When orthorhombic Nb4Ag3Al6Si3 (Pmm2, #25) is calculated with DFT (PBEsol), the formation enthalpy is -0.3 eV/atom.